[r2SCAN meta-GGA] orthorhombic ZrAu₆In in Pmm2, No. 25: states at the Fermi level per eV per atom of its element (Zr 4d) = 1.14, states at the Fermi level per eV per atom of its element (Au 5d) = 0.091, states at the Fermi level per eV per atom of its element (In 5s) = 0.13, states at the Fermi level per eV per atom of its element (In 5p) = 0.20
[r2SCAN meta-GGA] trigonal Cs₃Ag₂InF₉ in P-3m1, No. 164: states at the Fermi level per eV per atom of its element (Ag 4d) = 0.83, states at the Fermi level per eV per atom of its element (In 5s) = 0.010, states at the Fermi level per eV per atom of its element (In 5p) = 0.011, states at the Fermi level per eV per atom of its element (F 2p) = 0.11